At the r2SCAN+rVV10 level, a vacuum-separated ZrO2 (010) slab containing 6 cation planes and constructed from the non-centrosymmetric orthorhombic structure (space group Pca2_1) (polar axis: c, adsorbed H2O: 2 per face, cell area: 27 Å²) (remark: this method missed its lab check; the bare film is only metastable) shows an energy change from the bare film (per H2O taken up, negative if favorable) of -1.856 eV.
According to one-shot HSE06 on r2SCAN+rVV10 orbitals and geometries, a vacuum-separated Hf0.5Zr0.5O2 (101) slab containing 8 cation planes and constructed from the non-centrosymmetric orthorhombic structure (space group Pca2_1) (polar axis: c, ordering: alternate Hf and Zr planes, cell area: 37 Å², adsorbed per face: 2 H2O/cell, positive-to-negative face transfer: 1 H⁺/cell) (remark: not checked against measurements; the bare film is only metastable) has an energy change from the bare film (per cell, taking up H2O, negative if favorable) of -7.217 eV.
According to r2SCAN+rVV10, a vacuum-separated HfO2 (010) slab containing 4 cation planes and constructed from the non-centrosymmetric orthorhombic structure (space group Pca2_1) (polar c axis, 2 O replaced with F (2 F per O) on each face of a 26 Å² surface cell) (remark: not checked against measurements; the bare film is only metastable; it may have no barrier to the lower form; only metastable) has an energy change from the bare film (per O replaced by 2 F, taking up HF and giving off H2O, negative if favorable) of -2.665 eV and a change in ionisation energy from the bare film (from the bulk band edge, mean of both faces) of 1.02 eV.